DFT results

At the DFT-r2SCAN level, the hexagonal TaCu₂(112̄0) surface in P6/mmm (film thickness 6.3 Å) shows a density of states within about 0.2 eV of the Fermi level of 0.869 states/eV per atom. At the DFT-PBEsol level, the (0001) surface of Ta4Mo in R-3m (4.7 Å film) shows a density of states within about 0.2 eV of the Fermi level of 1.071 states/eV per atom. According to DFT-HSE06, the trigonal dihafnium sulfide(112̄0) surface in P3̄m1 (film thickness 8.5 Å) has a density of states within about 0.2 eV of the Fermi level of 0.376 states/eV per atom. At the DFT-HSE06 level, a (11-20) film of CaCu2Al (about 10 Å thick) shows a density of states within about 0.2 eV of the Fermi level of 0.419 states/eV per atom. At the r2SCAN+rVV10 level, the orthorhombic Ti₃Ru₃Ni₂Al₂(010) surface in Amm2 (film thickness 6.2 Å) shows a density of states within about 0.2 eV of the Fermi level of 0.719 states/eV per atom. According to DFT-HSE06, a (010) film of RhCu5 (about 7 Å thick, with Ni for the outermost Cu) has a density of states within about 0.2 eV of the Fermi level of 0.233 states/eV per atom, a spin polarisation near the Fermi level of -12.49 % and a largest spin moment on one atom of 1.114 μB. At the DFT-r2SCAN level, the (101) surface of MgTaN2 in I41/amd (7.7 Å film) shows a density of states within about 0.2 eV of the Fermi level of 0.170 states/eV per atom. According to DFT-HSE06, the tetragonal Ta₈Sn(110) surface in I4/mmm (film thickness 13.9 Å) has a density of states within about 0.2 eV of the Fermi level of 0.730 states/eV per atom. According to HSE12s+SOC, the orthorhombic ZrNb₂C₃(010) surface in Immm (film thickness 9.0 Å) has a density of states within about 0.2 eV of the Fermi level of 0.205 states/eV per atom. According to DFT-HSE06, the tetragonal Cu₅GaAl₂(100) surface in I4/mmm (film thickness 10.5 Å) has a density of states within about 0.2 eV of the Fermi level of 0.224 states/eV per atom. At the DFT-r2SCAN level, the (100) surface of La3IrPt2 in C2/m (20.6 Å film) shows a density of states within about 0.2 eV of the Fermi level of 0.630 states/eV per atom. According to DFT-HSE06, the tetragonal Hf₂TiNi(110) surface in P4/mmm (film thickness 6.6 Å) has a density of states within about 0.2 eV of the Fermi level of 0.915 states/eV per atom. At the DFT (LDA) level, tetragonal CsCo₂P₂ in I4/mmm shows a density of states within about 0.2 eV of the Fermi level of 0.447 states/eV per atom. At the DFT-r2SCAN level, a film with its surfaces parallel to the (001) planes of Ti₂NbGe₆ (approximately 14 Å in thickness, {0001}-oriented in the parent hexagonal frame, hafnium in place of the outermost titanium) shows a density of states within about 0.2 eV of the Fermi level of 0.482 states/eV per atom. According to r2SCAN+SOC, the trigonal RhPd(112̄0) surface in P3m1 (film thickness 8.1 Å) has a density of states within about 0.2 eV of the Fermi level of 1.573 states/eV per atom. According to DFT-r2SCAN, the (001) surface of TaAsTe in Immm (6.4 Å film) (remark: doubtful) has a density of states within about 0.2 eV of the Fermi level of 0.555 states/eV per atom. According to DFT (LDA), the tetragonal LaCo₄B₄(001) surface in P4₂/n (film thickness 7.5 Å) has a density of states within about 0.2 eV of the Fermi level of 0.638 states/eV per atom. At the DFT-r2SCAN level, the hexagonal Sc₃Zn₄Si₂(101̄0) surface in P6̄2m (film thickness 22.2 Å) shows a density of states within about 0.2 eV of the Fermi level of 0.339 states/eV per atom. At the DFT-PBEsol level, a film with its surfaces parallel to the (100) planes of ZrPd₂Zn₂ (film thickness ~11 Å, plane indexed on the ordered lattice, Ni replacing the outermost Pd atoms) shows a density of states within about 0.2 eV of the Fermi level of 0.722 states/eV per atom. At the DFT-r2SCAN level, the monoclinic VSnS₄(001) surface in P2₁/c (film thickness 12.4 Å) shows a density of states within about 0.2 eV of the Fermi level of 0.288 states/eV per atom, a spin polarisation near the Fermi level of 35.16 % and a largest spin moment on one atom of 1.997 μB. According to DFT-r2SCAN, the tetragonal Ti₅Ga₃(101) surface in I4/mcm (film thickness 4.4 Å) has a density of states within about 0.2 eV of the Fermi level of 0.646 states/eV per atom, a spin polarisation near the Fermi level of 28.21 % and a largest spin moment on one atom of 1.284 μB. At the r2SCAN+rVV10 level, the orthorhombic dinickel silicide(010) surface in Pmmn (film thickness 7.5 Å) shows a density of states within about 0.2 eV of the Fermi level of 0.611 states/eV per atom. At the r2SCAN+SOC level, the hexagonal Ta₂BP(112̄0) surface in P6₃/mmc (film thickness 8.3 Å) shows a density of states within about 0.2 eV of the Fermi level of 0.487 states/eV per atom. At the DFT-r2SCAN level, the (101) surface of TiNb2Si2 in P4/mbm (9.2 Å film) shows a density of states within about 0.2 eV of the Fermi level of 0.499 states/eV per atom. At the BEEF-vdW level, the tetragonal V₂Pt₃Zn(110) surface in P4/mmm (film thickness 3.8 Å) shows a density of states within about 0.2 eV of the Fermi level of 1.204 states/eV per atom. At the DFT-HSE06 level, the rhombohedral Sc₄RhPd₂Ga(101̄0) surface in R3̄m (film thickness 6.7 Å) shows a density of states within about 0.2 eV of the Fermi level of 0.566 states/eV per atom. At the DFT-r2SCAN level, orthorhombic Zr₂Ru₃PdSi₃ in Amm2 shows a density of states within about 0.2 eV of the Fermi level of 0.636 states/eV per atom. At the r2SCAN+D3(BJ) level, tetragonal YPd₇Si₂ in I4/mmm shows a density of states within about 0.2 eV of the Fermi level of 0.280 states/eV per atom. According to DFT-PBEsol, the (311) surface of Au3Cu in Pm-3m (7.2 Å film) has a density of states within about 0.2 eV of the Fermi level of 0.278 states/eV per atom. According to vdW-DF-cx, the (100) surface of FePd2Ni6 in C2/m (10.2 Å film) has a density of states within about 0.2 eV of the Fermi level of 1.305 states/eV per atom, a spin polarisation near the Fermi level of -77.32 % and a largest spin moment on one atom of 2.838 μB. At the DFT-PBEsol level, the tetragonal ScRuNiSi₂(100) surface in I4̄m2 (film thickness 9.6 Å) shows a density of states within about 0.2 eV of the Fermi level of 0.543 states/eV per atom. At the r2SCAN+SOC level, the (001) surface of SrCa2Ir in Cmcm (9.2 Å film) shows a density of states within about 0.2 eV of the Fermi level of 0.458 states/eV per atom.